Within r2SCAN, an O atom (bonded to 2 In and 2 Zn; 2.47 Å from the defect) at interstitial H (charge -1; as H on metal; nearest metals Ga at 1.6 Å, Zn at 2.3 Å, Zn at 2.5 Å, In at 3.1 Å and Ga at 3.1 Å) in a-InGaZnO$_{4}$ (cooling rate 270 K/ps) (remark: such values missed their lab check; a learned potential made the glass; usually not the lowest form at this charge) is found to have a quadrupole coupling C_Q of ¹⁷O of -1.98 MHz and a field-gradient asymmetry η of 0.17.